Relaxed structures from a DFT study of these cases:
- interstitial F in Ti2AlN (P63/mmc)
- a neutral Al vacancy in Ti2AlN (P63/mmc)
- F trapped at a vacancy of Al in Ti2AlN (P63/mmc)
- a neutral N vacancy in Ti2AlN (P63/mmc)
- F trapped at a vacancy of N in Ti2AlN (P63/mmc)
- a neutral Ti vacancy in Ti2AlN (P63/mmc)
- F trapped at a vacancy of Ti in Ti2AlN (P63/mmc)
- F migration by the interstitial mechanism in Ti2AlN (P63/mmc)

They can include metastable forms, forms that only their symmetry keeps from distorting, and reference structures, such as a clean host or a free molecule. Many lattices were held, and may come from another functional. Learned potentials proposed many of the starting structures, and made any amorphous part.

A supercell (32 Al, 1 F, 32 N and 64 Ti atoms), relaxed in r2SCAN:
129
Lattice="-5.9597 -10.3225 0 -11.9194 0 0 0 0 -13.6221" pbc="T T T"
Ti -14.894 -8.605 -12.458
Ti -11.924 -8.6 -12.465
Ti -8.953 -8.605 -12.458
Ti -13.414 -6.024 -12.451
Ti -7.458 -6.014 -12.458
Ti -4.47 -6.015 -12.458
Ti -8.947 -3.445 -12.464
Ti -2.98 -3.446 -12.465
Ti -10.428 -0.871 -12.458
Ti -1.499 -0.871 -12.458
Ti -5.964 -8.604 -12.443
Ti -10.433 -6.024 -12.45
Ti -11.923 -3.443 -12.45
Ti -5.964 -3.449 -12.442
Ti -7.458 -0.86 -12.442
Ti -4.469 -0.859 -12.443
Al -16.103 -9.626 -10.216
Al -7.736 -9.627 -10.216
Al -13.342 -9.446 -10.216
Al -10.499 -9.447 -10.216
F -5.964 -8.605 -10.217
Al -14.917 -6.891 -10.216
Al -11.921 -6.878 -10.216
Al -8.926 -6.892 -10.216
Al -5.959 -6.551 -10.216
Al -13.407 -4.304 -10.216
Al -10.433 -4.303 -10.216
Al -4.422 -4.251 -10.216
Al -7.499 -4.249 -10.216
Al -8.919 -1.789 -10.216
Al -3.001 -1.788 -10.216
Al -11.921 -1.703 -10.216
Al -5.958 -1.72 -10.216
Ti -14.894 -8.605 -7.975
Ti -11.924 -8.6 -7.967
Ti -8.953 -8.605 -7.975
Ti -5.964 -8.604 -7.989
Ti -13.414 -6.024 -7.982
Ti -10.433 -6.024 -7.982
Ti -7.458 -6.014 -7.974
Ti -4.47 -6.015 -7.975
Ti -11.923 -3.443 -7.982
Ti -8.947 -3.445 -7.968
Ti -5.964 -3.449 -7.99
Ti -2.98 -3.446 -7.968
Ti -10.428 -0.871 -7.974
Ti -7.458 -0.86 -7.99
Ti -4.469 -0.859 -7.989
Ti -1.499 -0.871 -7.975
N -5.96 -10.317 -6.811
N -13.408 -7.739 -6.801
N -10.433 -7.739 -6.801
N -7.445 -7.745 -6.811
N -4.476 -7.745 -6.811
N -14.896 -5.161 -6.801
N -11.92 -5.162 -6.809
N -8.944 -5.16 -6.801
N -5.96 -5.159 -6.803
N -13.409 -2.585 -6.801
N -10.431 -2.585 -6.801
N -7.449 -2.58 -6.809
N -4.472 -2.58 -6.81
N -8.938 -0.001 -6.803
N -5.96 -0.002 -6.809
N -2.982 -0.001 -6.802
Ti -16.386 -9.461 -5.641
Ti -13.406 -9.463 -5.634
Ti -10.428 -9.463 -5.634
Ti -7.448 -9.461 -5.643
Ti -14.898 -6.881 -5.639
Ti -11.917 -6.878 -5.633
Ti -8.935 -6.881 -5.639
Ti -5.957 -6.88 -5.641
Ti -13.405 -4.301 -5.633
Ti -10.429 -4.301 -5.633
Ti -7.445 -4.297 -5.634
Ti -4.469 -4.297 -5.634
Ti -11.916 -1.717 -5.639
Ti -8.934 -1.718 -5.634
Ti -5.957 -1.719 -5.642
Ti -2.98 -1.718 -5.634
Al -14.901 -8.604 -3.405
Al -11.921 -8.602 -3.405
Al -8.94 -8.602 -3.405
Al -5.96 -8.602 -3.405
Al -13.412 -6.023 -3.405
Al -10.428 -6.022 -3.405
Al -7.45 -6.022 -3.405
Al -4.473 -6.022 -3.405
Al -11.92 -3.439 -3.405
Al -8.94 -3.441 -3.405
Al -5.96 -3.436 -3.405
Al -2.981 -3.442 -3.405
Al -10.43 -0.86 -3.405
Al -7.446 -0.863 -3.405
Al -4.476 -0.863 -3.405
Al -1.49 -0.861 -3.405
Ti -16.386 -9.461 -1.169
Ti -13.405 -9.463 -1.176
Ti -10.428 -9.463 -1.177
Ti -7.448 -9.461 -1.167
Ti -14.899 -6.881 -1.171
Ti -11.917 -6.878 -1.177
Ti -8.935 -6.881 -1.171
Ti -5.957 -6.88 -1.169
Ti -13.405 -4.301 -1.177
Ti -10.429 -4.301 -1.177
Ti -7.445 -4.297 -1.177
Ti -4.468 -4.297 -1.176
Ti -11.916 -1.717 -1.171
Ti -8.934 -1.718 -1.177
Ti -5.957 -1.719 -1.168
Ti -2.98 -1.718 -1.177
N -5.96 -10.317 0.001
N -13.408 -7.739 -0.009
N -10.433 -7.739 -0.009
N -7.445 -7.745 0.001
N -4.476 -7.745 0.001
N -14.896 -5.161 -0.009
N -11.92 -5.162 -0.001
N -8.944 -5.16 -0.009
N -5.96 -5.159 -0.007
N -13.409 -2.585 -0.009
N -10.431 -2.585 -0.009
N -7.449 -2.58 -0.001
N -4.472 -2.58 -0.001
N -8.938 -0.001 -0.007
N -5.96 -0.002 -0.001
N -2.982 -0.001 -0.008

A supercell (31 Al, 1 F, 32 N and 64 Ti atoms), relaxed in r2SCAN:
128
Lattice="-5.9597 -10.3225 0 -11.9194 0 0 0 0 -13.6221" pbc="T T T"
N -13.409 -7.742 -13.618
N -10.43 -7.741 -13.618
N -4.47 -7.741 -13.618
N -11.919 -5.163 -13.618
N -8.938 -5.16 -13.618
N -5.962 -5.16 -13.618
N -2.981 -5.163 -13.618
N -7.449 -2.584 -13.618
N -8.938 -0.001 -13.618
N -5.962 -0.001 -13.617
Ti -8.941 -8.605 -12.455
Ti -5.964 -8.604 -12.454
Ti -11.922 -3.441 -12.454
Ti -2.983 -3.442 -12.455
Ti -10.434 -0.863 -12.454
Ti -4.472 -0.863 -12.455
Ti -1.494 -0.862 -12.462
Ti -14.901 -8.603 -12.448
Ti -11.924 -8.604 -12.449
Ti -13.412 -6.025 -12.449
Ti -10.433 -6.024 -12.449
Ti -7.451 -6.026 -12.45
Ti -4.472 -6.024 -12.448
Ti -8.945 -3.44 -12.45
Ti -5.96 -3.441 -12.45
Ti -7.453 -0.861 -12.448
Al -16.391 -9.464 -10.218
Al -13.411 -9.459 -10.215
Al -10.427 -9.464 -10.218
Al -7.451 -9.463 -10.219
Al -14.897 -6.885 -10.215
Al -11.923 -6.884 -10.215
Al -8.944 -6.889 -10.217
Al -5.958 -6.889 -10.217
Al -13.409 -4.298 -10.218
Al -10.438 -4.301 -10.217
Al -7.45 -4.301 -10.217
Al -4.465 -4.303 -10.217
Al -11.921 -1.721 -10.219
Al -8.944 -1.715 -10.217
Al -5.959 -1.716 -10.217
Al -2.979 -1.72 -10.219
Ti -14.904 -8.605 -7.982
Ti -11.922 -8.604 -7.982
Ti -8.944 -8.607 -7.98
Ti -5.961 -8.607 -7.98
Ti -13.412 -6.023 -7.982
Ti -10.434 -6.024 -7.985
Ti -7.453 -6.028 -7.986
Ti -4.472 -6.025 -7.985
Ti -11.926 -3.442 -7.98
Ti -8.946 -3.441 -7.986
Ti -5.96 -3.441 -7.986
Ti -2.98 -3.443 -7.979
Ti -10.434 -0.859 -7.98
Ti -7.454 -0.86 -7.985
Ti -4.472 -0.859 -7.979
Ti -1.493 -0.862 -7.974
N -7.45 -7.752 -6.799
N -13.41 -7.742 -6.811
N -10.431 -7.743 -6.812
N -4.47 -7.744 -6.811
N -11.921 -5.162 -6.812
N -8.939 -5.161 -6.822
N -5.961 -5.161 -6.822
N -2.979 -5.162 -6.812
N -10.438 -2.576 -6.799
N -7.45 -2.582 -6.822
N -4.462 -2.576 -6.798
N -1.491 -2.584 -6.803
N -8.941 0.001 -6.811
N -5.96 0 -6.812
N -2.983 0 -6.803
N 0.001 0.001 -6.803
Ti -7.449 -9.453 -5.651
Ti -11.911 -1.724 -5.651
Ti -2.983 -1.722 -5.65
Ti -16.388 -9.462 -5.63
Ti -13.407 -9.461 -5.643
Ti -10.426 -9.461 -5.629
Ti -14.897 -6.88 -5.643
Ti -11.916 -6.88 -5.641
Ti -8.944 -6.871 -5.645
Ti -5.952 -6.87 -5.646
Ti -13.407 -4.299 -5.629
Ti -10.422 -4.31 -5.645
Ti -7.448 -4.3 -5.649
Ti -4.474 -4.31 -5.646
Ti -8.925 -1.72 -5.646
Ti -5.969 -1.72 -5.646
Al -14.89 -8.597 -3.405
Al -11.927 -8.598 -3.405
Al -8.95 -8.573 -3.417
Al -5.953 -8.571 -3.416
Al -13.409 -6.031 -3.405
Al -10.435 -6.025 -3.406
Al -7.449 -6.014 -3.41
Al -4.466 -6.026 -3.407
Al -11.899 -3.465 -3.416
Al -3.001 -3.465 -3.416
Al -8.933 -3.445 -3.41
Al -5.969 -3.447 -3.41
Al -10.399 -0.869 -3.416
Al -7.451 -0.856 -3.407
Al -4.501 -0.867 -3.417
F -1.488 -0.859 -2.265
Ti -13.406 -9.459 -1.17
Ti -16.367 -9.449 -1.167
Ti -10.447 -9.45 -1.168
Ti -7.448 -9.434 -1.167
Ti -14.895 -6.881 -1.17
Ti -11.918 -6.881 -1.171
Ti -8.942 -6.874 -1.171
Ti -5.953 -6.873 -1.17
Ti -13.407 -4.322 -1.168
Ti -10.424 -4.307 -1.171
Ti -7.448 -4.301 -1.172
Ti -4.472 -4.308 -1.17
Ti -11.894 -1.733 -1.167
Ti -8.928 -1.72 -1.17
Ti -5.966 -1.719 -1.17
Ti -3 -1.733 -1.167
N -17.877 -10.321 -0.018
N -8.943 -10.321 -0.019
N -7.45 -7.73 -0.003
N -13.41 -2.585 -0.02
N -10.419 -2.588 -0.003
N -4.481 -2.587 -0.003

A supercell (32 Al, 1 F, 31 N and 64 Ti atoms), relaxed in r2SCAN:
128
Lattice="-5.9597 -10.3225 0 -11.9194 0 0 0 0 -13.6221" pbc="T T T"
N -13.409 -7.742 -13.62
N -10.429 -7.742 -13.62
N -11.919 -5.161 -13.62
F 0.001 0 -13.62
Ti -14.909 -8.608 -12.452
Ti -11.922 -8.608 -12.452
Ti -8.934 -8.608 -12.453
Ti -13.416 -6.021 -12.452
Ti -10.428 -6.021 -12.453
Ti -7.449 -6.028 -12.451
Ti -4.475 -6.029 -12.453
Ti -11.921 -3.434 -12.453
Ti -8.945 -3.437 -12.451
Ti -5.962 -3.442 -12.452
Ti -2.978 -3.436 -12.451
Ti -7.459 -0.861 -12.453
Ti -4.465 -0.861 -12.451
Ti -5.962 -8.514 -12.36
Ti -10.354 -0.906 -12.361
Ti -1.571 -0.908 -12.36
Al -16.385 -9.46 -10.206
Al -13.415 -9.466 -10.218
Al -10.421 -9.467 -10.218
Al -7.454 -9.46 -10.207
Al -14.905 -6.885 -10.218
Al -11.919 -6.882 -10.22
Al -8.934 -6.886 -10.217
Al -5.959 -6.858 -10.199
Al -13.409 -4.292 -10.218
Al -10.43 -4.294 -10.217
Al -7.454 -4.304 -10.218
Al -4.462 -4.304 -10.219
Al -11.92 -1.726 -10.207
Al -8.919 -1.731 -10.199
Al -5.958 -1.712 -10.219
Al -2.999 -1.732 -10.198
Ti -14.901 -8.603 -7.978
Ti -11.922 -8.603 -7.986
Ti -8.944 -8.603 -7.978
Ti -5.963 -8.602 -7.982
Ti -13.411 -6.024 -7.986
Ti -10.433 -6.024 -7.984
Ti -7.454 -6.021 -7.98
Ti -4.471 -6.02 -7.981
Ti -11.923 -3.445 -7.978
Ti -8.941 -3.445 -7.98
Ti -5.962 -3.442 -7.985
Ti -2.984 -3.445 -7.981
Ti -10.431 -0.863 -7.982
Ti -7.449 -0.862 -7.981
Ti -4.476 -0.862 -7.981
Ti -1.494 -0.863 -7.982
N -13.406 -7.74 -6.813
N -10.431 -7.741 -6.812
N -7.45 -7.74 -6.812
N -4.468 -7.74 -6.812
N -11.919 -5.164 -6.812
N -8.939 -5.161 -6.811
N -5.959 -5.158 -6.811
N -2.979 -5.161 -6.811
N -10.428 -2.582 -6.812
N -7.447 -2.582 -6.811
N -4.471 -2.582 -6.811
N -1.49 -2.582 -6.811
N -8.937 0 -6.812
N -5.959 0 -6.811
N -2.981 0 -6.811
N 0.001 0 -6.812
Ti -16.384 -9.459 -5.641
Ti -13.402 -9.46 -5.643
Ti -10.429 -9.46 -5.642
Ti -7.447 -9.459 -5.642
Ti -14.893 -6.877 -5.643
Ti -11.916 -6.88 -5.638
Ti -8.937 -6.877 -5.643
Ti -5.955 -6.878 -5.645
Ti -13.407 -4.302 -5.642
Ti -10.424 -4.301 -5.643
Ti -7.445 -4.298 -5.638
Ti -4.466 -4.298 -5.637
Ti -11.915 -1.72 -5.642
Ti -8.934 -1.719 -5.645
Ti -5.956 -1.719 -5.637
Ti -2.977 -1.719 -5.645
Al -14.879 -8.59 -3.425
Al -11.92 -8.61 -3.404
Al -8.959 -8.591 -3.424
Al -5.958 -8.597 -3.417
Al -13.416 -6.018 -3.404
Al -10.424 -6.018 -3.405
Al -7.448 -6.028 -3.406
Al -4.469 -6.03 -3.405
Al -11.919 -3.463 -3.424
Al -8.944 -3.436 -3.406
Al -5.958 -3.44 -3.403
Al -2.972 -3.437 -3.405
Al -10.424 -0.862 -3.417
Al -7.456 -0.856 -3.405
Al -4.462 -0.856 -3.405
Al -1.493 -0.862 -3.417
Ti -16.306 -9.415 -1.263
Ti -7.524 -9.416 -1.262
Ti -11.917 -1.808 -1.262
Ti -13.413 -9.461 -1.172
Ti -10.419 -9.461 -1.171
Ti -14.899 -6.886 -1.172
Ti -11.916 -6.88 -1.171
Ti -8.933 -6.886 -1.172
Ti -5.956 -6.889 -1.17
Ti -13.403 -4.293 -1.171
Ti -10.43 -4.294 -1.172
Ti -7.45 -4.301 -1.17
Ti -4.462 -4.301 -1.171
Ti -8.944 -1.714 -1.17
Ti -5.956 -1.714 -1.171
Ti -2.968 -1.714 -1.171
N -7.441 -7.756 0
N -4.479 -7.758 -0.001
N -8.939 -5.161 -0.001
N -5.959 -5.161 -0.003
N -2.979 -5.161 -0.001
N -10.437 -2.566 0
N -7.449 -2.58 -0.003
N -4.469 -2.58 -0.003
N -1.48 -2.564 0
N -8.958 0 -0.001
N -5.959 0 0
N -2.96 0.001 0

A supercell (32 Al, 1 F, 32 N and 63 Ti atoms), relaxed in r2SCAN:
128
Lattice="-5.9597 -10.3225 0 -11.9194 0 0 0 0 -13.6221" pbc="T T T"
N -8.942 -10.234 -13.551
N -10.429 -7.737 -13.614
N -7.452 -7.72 -13.591
N -4.47 -7.74 -13.619
N -11.915 -5.163 -13.614
N -8.933 -5.157 -13.618
N -5.957 -5.157 -13.619
N -10.412 -2.593 -13.591
N -7.444 -2.58 -13.619
N -4.511 -2.604 -13.598
N -8.938 -0.001 -13.619
N -0.017 -0.009 -13.603
N -13.334 -2.626 -13.55
Ti -14.903 -8.604 -12.456
Ti -11.924 -8.608 -12.45
Ti -13.417 -6.022 -12.45
Ti -4.465 -6.014 -12.452
Ti -2.98 -3.397 -12.504
Ti -7.441 -0.86 -12.452
Ti -4.433 -0.881 -12.504
Ti -1.523 -0.879 -12.464
Ti -8.945 -8.552 -12.408
Ti -5.957 -8.6 -12.441
Ti -10.426 -6.019 -12.443
Ti -7.448 -6.014 -12.444
Ti -11.879 -3.47 -12.408
Ti -5.986 -3.456 -12.426
Ti -8.932 -3.443 -12.444
Ti -10.427 -0.859 -12.441
Al -16.383 -9.459 -10.214
Al -13.414 -9.46 -10.216
Al -10.435 -9.473 -10.223
Al -7.452 -9.466 -10.219
Al -14.9 -6.887 -10.216
Al -11.918 -6.88 -10.217
Al -8.939 -6.859 -10.2
Al -5.96 -6.874 -10.215
Al -13.422 -4.3 -10.223
Al -10.41 -4.312 -10.2
Al -7.456 -4.304 -10.206
Al -4.46 -4.295 -10.227
Al -11.925 -1.72 -10.219
Al -8.933 -1.725 -10.215
Al -5.95 -1.715 -10.227
Al -2.99 -1.726 -10.226
Ti -14.902 -8.603 -7.983
Ti -11.925 -8.606 -7.987
Ti -8.948 -8.605 -7.995
Ti -5.963 -8.603 -7.991
Ti -13.416 -6.024 -7.987
Ti -10.435 -6.024 -7.977
Ti -7.454 -6.022 -7.978
Ti -4.473 -6.024 -7.988
Ti -11.926 -3.446 -7.995
Ti -8.943 -3.444 -7.978
Ti -5.966 -3.444 -7.996
Ti -2.986 -3.446 -7.99
Ti -10.432 -0.862 -7.991
Ti -7.454 -0.86 -7.988
Ti -4.477 -0.862 -7.99
Ti -1.496 -0.863 -7.993
N -13.412 -7.743 -6.812
N -10.433 -7.743 -6.814
N -7.452 -7.738 -6.824
N -4.47 -7.742 -6.813
N -11.923 -5.163 -6.814
N -8.941 -5.162 -6.811
N -5.964 -5.164 -6.816
N -2.982 -5.164 -6.816
N -10.428 -2.584 -6.824
N -7.455 -2.582 -6.816
N -4.481 -2.587 -6.825
N -1.492 -2.583 -6.821
N -8.941 0 -6.813
N -5.963 0 -6.816
N -2.983 0 -6.821
N -0.002 -0.001 -6.827
Ti -7.451 -9.445 -5.662
Ti -4.474 -4.305 -5.655
Ti -11.906 -1.729 -5.662
Ti -5.966 -1.722 -5.655
Ti -2.995 -1.729 -5.657
Ti -16.391 -9.463 -5.646
Ti -13.404 -9.464 -5.636
Ti -10.429 -9.463 -5.647
Ti -14.898 -6.875 -5.636
Ti -11.921 -6.882 -5.646
Ti -8.94 -6.885 -5.64
Ti -5.959 -6.885 -5.643
Ti -13.41 -4.3 -5.647
Ti -10.433 -4.299 -5.64
Ti -7.447 -4.299 -5.639
Ti -8.943 -1.718 -5.643
Al -1.471 -0.849 -3.657
Al -14.909 -8.607 -3.402
Al -11.925 -8.594 -3.405
Al -8.948 -8.583 -3.404
Al -5.97 -8.604 -3.403
Al -13.405 -6.029 -3.405
Al -10.43 -6.021 -3.404
Al -7.449 -6.018 -3.405
Al -4.475 -6.019 -3.405
Al -11.907 -3.458 -3.404
Al -3.02 -3.48 -3.421
Al -8.936 -3.441 -3.405
Al -5.949 -3.434 -3.401
Al -10.437 -0.868 -3.403
Al -7.451 -0.866 -3.404
Al -4.525 -0.874 -3.421
F -1.782 -1.029 -1.95
Ti -16.4 -9.468 -1.164
Ti -13.408 -9.461 -1.166
Ti -14.898 -6.881 -1.166
Ti -11.916 -6.879 -1.173
Ti -8.935 -6.87 -1.163
Ti -5.958 -6.875 -1.167
Ti -10.417 -4.302 -1.163
Ti -7.446 -4.299 -1.169
Ti -8.933 -1.722 -1.167
Ti -10.411 -9.459 -1.128
Ti -7.476 -9.44 -1.096
Ti -13.398 -4.286 -1.128
Ti -4.465 -4.263 -1.138
Ti -11.913 -1.753 -1.096
Ti -5.924 -1.735 -1.138
N -13.409 -7.742 0.001
N -2.977 -5.144 -0.005
N -5.944 -0.006 -0.005

A supercell (32 Al, 1 F, 32 N and 63 Ti atoms), relaxed in r2SCAN:
128
Lattice="-5.9597 -10.3225 0 -11.9194 0 0 0 0 -13.6221" pbc="T T T"
N -13.41 -7.742 -13.617
N -10.429 -7.744 -13.619
N -4.47 -7.74 -13.619
N -11.921 -5.159 -13.619
N -5.96 -5.157 -13.617
N -2.982 -5.159 -13.618
N -7.447 -2.582 -13.617
N -8.939 0 -13.619
N -5.959 -0.002 -13.618
Ti -8.944 -8.611 -12.456
Ti -5.967 -8.606 -12.454
Ti -7.452 -6.027 -12.452
Ti -4.471 -6.019 -12.451
Ti -11.93 -3.439 -12.456
Ti -8.946 -3.439 -12.452
Ti -5.961 -3.441 -12.45
Ti -10.437 -0.863 -12.454
Ti -7.448 -0.862 -12.451
Ti -1.492 -0.861 -12.457
Ti -14.903 -8.604 -12.45
Ti -11.921 -8.606 -12.45
Ti -13.415 -6.02 -12.45
Ti -10.434 -6.024 -12.449
Ti -2.981 -3.445 -12.445
Ti -4.475 -0.858 -12.444
Al -16.394 -9.464 -10.216
Al -13.41 -9.461 -10.215
Al -10.424 -9.463 -10.219
Al -7.456 -9.463 -10.221
Al -14.899 -6.881 -10.215
Al -11.924 -6.883 -10.215
Al -8.942 -6.891 -10.22
Al -5.957 -6.887 -10.216
Al -13.408 -4.295 -10.219
Al -10.44 -4.298 -10.22
Al -7.45 -4.301 -10.217
Al -4.468 -4.297 -10.218
Al -11.924 -1.724 -10.221
Al -8.943 -1.714 -10.216
Al -5.956 -1.719 -10.218
Al -2.978 -1.719 -10.223
Ti -14.903 -8.603 -7.982
Ti -11.922 -8.604 -7.981
Ti -8.943 -8.607 -7.98
Ti -5.961 -8.606 -7.979
Ti -13.412 -6.022 -7.982
Ti -10.432 -6.022 -7.984
Ti -7.452 -6.026 -7.984
Ti -4.472 -6.024 -7.984
Ti -11.926 -3.44 -7.98
Ti -8.945 -3.44 -7.984
Ti -5.959 -3.44 -7.985
Ti -2.981 -3.444 -7.982
Ti -10.434 -0.859 -7.979
Ti -7.453 -0.86 -7.984
Ti -4.474 -0.859 -7.982
Ti -1.492 -0.861 -7.978
N -14.899 -10.32 -6.81
N -11.919 -10.321 -6.813
N -8.943 -10.319 -6.807
N -5.958 -10.321 -6.803
N -7.45 -7.752 -6.797
N -16.388 -7.742 -6.81
N -13.41 -7.741 -6.81
N -10.43 -7.742 -6.813
N -11.921 -5.161 -6.813
N -8.939 -5.16 -6.821
N -5.96 -5.161 -6.819
N -2.979 -5.16 -6.813
N -13.409 -2.585 -6.807
N -10.439 -2.575 -6.797
N -7.45 -2.58 -6.819
N -4.464 -2.577 -6.795
Ti -2.981 -1.72 -5.667
Ti -16.386 -9.46 -5.633
Ti -13.403 -9.461 -5.639
Ti -10.424 -9.459 -5.629
Ti -7.45 -9.457 -5.647
Ti -14.895 -6.876 -5.639
Ti -11.915 -6.879 -5.642
Ti -8.944 -6.871 -5.643
Ti -5.952 -6.872 -5.644
Ti -13.405 -4.296 -5.629
Ti -10.422 -4.309 -5.643
Ti -7.445 -4.298 -5.644
Ti -4.474 -4.308 -5.64
Ti -11.916 -1.723 -5.647
Ti -8.928 -1.718 -5.644
Ti -5.969 -1.72 -5.64
Al -14.897 -8.6 -3.404
Al -11.93 -8.59 -3.403
Al -8.937 -8.572 -3.414
Al -5.961 -8.596 -3.412
Al -13.405 -6.036 -3.403
Al -10.433 -6.023 -3.407
Al -7.451 -6.014 -3.408
Al -4.469 -6.035 -3.403
Al -11.892 -3.453 -3.414
Al -5.979 -3.452 -3.404
Al -2.994 -3.506 -3.427
Al -8.935 -3.445 -3.408
Al -10.425 -0.863 -3.412
Al -7.462 -0.852 -3.403
Al -4.534 -0.839 -3.427
F -1.669 -0.963 -2.159
Ti -16.377 -9.455 -1.17
Ti -13.409 -9.459 -1.167
Ti -10.442 -9.463 -1.164
Ti -7.439 -9.437 -1.164
Ti -14.896 -6.882 -1.167
Ti -11.918 -6.88 -1.171
Ti -8.944 -6.874 -1.171
Ti -5.955 -6.872 -1.17
Ti -13.417 -4.31 -1.164
Ti -10.426 -4.307 -1.171
Ti -7.449 -4.3 -1.169
Ti -4.464 -4.295 -1.167
Al -3.037 -1.752 -1.168
Ti -11.892 -1.722 -1.164
Ti -8.929 -1.72 -1.17
Ti -5.953 -1.718 -1.167
N -1.521 -2.556 -0.057
N -2.975 -0.038 -0.057
N -7.454 -7.734 -0.002
N -8.939 -5.16 0
N -10.426 -2.587 -0.002
N -4.448 -2.567 -0.019
N -0.002 0 -0.012
